First-principles data

Cd4GeSiO8 (P2/m); SevenNet-l3i5+D3(BJ) (machine-learned potential) (remark: without LO-TO splitting); highest zone-center phonon: 720 cm⁻¹
AgInAl2O4 (P-6m2, No. 187); MACE-MPA-0 (machine-learned potential) (remark: without LO-TO splitting); highest zone-center phonon: 639 cm⁻¹
RuPdCo (P3m1); PET-OMat-S (machine-learned potential) (remark: without LO-TO splitting); highest zone-center phonon: 265 cm⁻¹
Ta10Nb3 (P-1, No. 2); PET-MAD-S 1.6 (machine-learned potential) (remark: without LO-TO splitting); highest zone-center phonon: 168 cm⁻¹
LiVRuSi (F-43m, No. 216); SG4 (remark: without LO-TO splitting); highest zone-center phonon: 510 cm⁻¹
anti-CdCl2-type caesium oxide (R-3m, No. 166), +3% biaxial strain in the (0001) plane, other dimensions held; r²SCAN+D3(BJ) (remark: without LO-TO splitting); highest zone-center phonon: 260 cm⁻¹
Sr3SiH2 (Cmcm); PET-OMat-S (machine-learned potential) (remark: without LO-TO splitting); highest zone-center phonon: 1026 cm⁻¹
Ca2TiBiO6 (R3); MACE-MPA-0 (machine-learned potential) (remark: without LO-TO splitting); highest zone-center phonon: 652 cm⁻¹
TaVB4 (Pmma, No. 51); PBEsol (remark: without LO-TO splitting); highest zone-center phonon: 949 cm⁻¹
SrZrSb (I4/mmm, No. 139); SevenNet-l3i5 (machine-learned potential) (remark: without LO-TO splitting); highest zone-center phonon: 148 cm⁻¹
SnFeH (Pmma, No. 51); rVV10 (remark: without LO-TO splitting); highest zone-center phonon: 1197 cm⁻¹
C7H4I2Se (P21/m); rVV10 (remark: without LO-TO splitting); highest zone-center phonon: 3082 cm⁻¹
FeNiAl2 (P4/mmm, No. 123); HSE06 (remark: without LO-TO splitting); highest zone-center phonon: 428 cm⁻¹
InCuSc2O4 (P-6m2, No. 187); PBEsol (remark: without LO-TO splitting); highest zone-center phonon: 712 cm⁻¹
W4SO7 (R3, No. 146); PET-OMat-S (machine-learned potential) (remark: without LO-TO splitting); highest zone-center phonon: 638 cm⁻¹
C2N2Se (Cmce, No. 64); MACE-MPA-0+D3(BJ) (machine-learned potential) (remark: doubtful: it relaxed to a cell whose proportions differ from the given one's by over 8%; without LO-TO splitting); highest zone-center phonon: 2213 cm⁻¹